Calculated properties

* tetragonal Mg4RhAu3 [P4/mmm, tetragonal]: DFT-r2SCAN shear modulus 42.7 GPa, Young's modulus 112 GPa, Poisson ratio 0.31, density 9.80 g/cm³, hydrostatic bulk modulus 100 GPa, universal anisotropy index 1.2
* orthorhombic Ag4Au3Zn4 [Imm2, orthorhombic]: DFT-r2SCAN interband ε2 (0.5 eV) 99, interband ε2 (0.75 eV) 51, interband ε2 (1 eV) 21, interband ε2 (1.25 eV) 16, interband ε2 (1.5 eV) 16, interband ε2 (2 eV) 12
* Yb(CH3ON)2(HCO2)3 [C2]: DFT-r2SCAN mean electron effective mass 50.00 electron masses
* Na2HP3O9 [P-1]: DFT-r2SCAN energy above hull 0.0 meV/atom, cohesive energy 4.93 eV/atom, density 2.65 g/cm³
* rhombohedral TaV3Se8 [R-3m, rhombohedral]: r2SCAN + spin-orbit coupling magnetic anisotropy constant -1.85 MJ/m³, magnetic anisotropy energy -1.0 meV per magnetic atom, spin magnetisation 0.18 T
* tetragonal Sc5Mg4Zn [P4/mmm, tetragonal]: DFT-r2SCAN field gradient Vzz (Zn) -0.78 ×10²¹ V/m², field gradient's asymmetry (Zn) 0.00, quadrupole coupling size (Zn) 2.30 MHz, highest NQR line (Zn) 0.689 MHz
* La2AlSn [Amm2]: DFT-r2SCAN mean Bader charge (La) 1.26 e, mean Bader charge (Al) -0.63 e, mean Bader charge (Sn) -1.90 e
* orthorhombic Ba3AsN [Pnma, orthorhombic]: r2SCAN+rVV10 shifted to the HSE06 gap refractive index at long wavelengths 2.71, electronic permittivity 7.33, refractive index at 589 nm 3.16, birefringence at long wavelengths 0.051, birefringence at 589 nm 0.118, onset of direct absorption at 1 per μm 1.74 eV
* cubic PdPtAgIn [F-43m, cubic]: DFT-r2SCAN nearest neighbours (Pd–Ag) 2.79 Å, nearest neighbours (Pd–In) 2.79 Å, nearest neighbours (Pt–Ag) 2.79 Å
* monoclinic SnW(PO4)2 [C2/m, monoclinic]: r2SCAN+U energy above hull 39 meV/atom, density 5.10 g/cm³
* tetragonal Mg3Rh4Sn [P4/mmm, tetragonal]: DFT-r2SCAN width of hyperbolic range 0.00 eV, mean interband ε2 from 800 to 2500 nm 19
* BiMg2ZrO6 [R3]: DFT-r2SCAN volume 12.0 Å³ per atom
* cubic Zr4Ru7Si6 [Im-3m, cubic]: DFT-r2SCAN unscreened plasma energy of free electrons 1.63 eV, lowest plasmon 20.60 eV, sunlight absorbed by an opaque piece 47 %, daylight through a 10 nm film 12 %, mean interband ε2 from 800 to 2500 nm 30
* YScO2Se [P21/m]: DFT-r2SCAN mean Bader charge (Y) 2.15 e, mean Bader charge (Sc) 2.03 e, mean Bader charge (O) -1.39 e, mean Bader charge (Se) -1.40 e
* creedite (Ca3Al2(SO4)(OH)2F8·2H2O): DFT-r2SCAN formation energy -2.71 eV per atom
* hexagonal Re6RhPt [P-6m2, hexagonal]: DFT-r2SCAN interband ε2 (0.5 eV) 54, interband ε2 (0.75 eV) 61, interband ε2 (1 eV) 46, interband ε2 (1.25 eV) 32, interband ε2 (1.5 eV) 30, interband ε2 (2 eV) 26
* InV4Se8 [R-3m]: DFT-r2SCAN states at the Fermi level per eV per atom of its element (In 5s) 0.11, states at the Fermi level per eV per atom of its element (In 5p) 0.035, states at the Fermi level per eV per atom of its element (V 3d) 0.78, states at the Fermi level per eV per atom of its element (Se 4p) 0.23
* monoclinic PbBAsS4 [P21, monoclinic]: r2SCAN+rVV10 electrons per atom (filled shells, As 4p) 2.6, electrons per atom (filled shells, S 3p) 4.4, band centre from the valence band top (filled shells, S 3p) -2.43 eV
* NaTlO2 [R-3m]: r2SCAN shifted to the HSE06 gap refractive index at long wavelengths 2.14, electronic permittivity 4.57, refractive index at 589 nm 2.29, birefringence at long wavelengths 0.102, birefringence at 589 nm 0.108, onset of direct absorption at 1 per μm 2.56 eV
* orthorhombic Co3Pt [Pmmn, orthorhombic]: DFT-r2SCAN mean interband ε2 from 800 to 2500 nm 44
* rhombohedral SrCa2PuO6 [R3, rhombohedral]: DFT-r2SCAN volume 15.3 Å³ per atom
* C18H14AuCl2PS [P-1]: r2SCAN+rVV10 energy above hull 168 meV/atom, cohesive energy 5.02 eV/atom, density 2.16 g/cm³, formation energy with spin-orbit coupling -0.035 eV/atom
* Sr2ZnBiAs [Cmc21]: r2SCAN+rVV10 gap slope with pressure -21.2 meV/GPa, theoretical gap slope with log volume 0.78 eV, theoretical least direct gap slope with log volume -1.39 eV, hydrostatic bulk modulus 36.9 GPa
* rhombohedral ScCoRh2Ga4 [R-3m, rhombohedral]: DFT-r2SCAN nearest neighbours (Rh–Ga) 2.51 Å, nearest neighbours (Co–Ga) 2.52 Å, nearest neighbours (Sc–Ga) 2.82 Å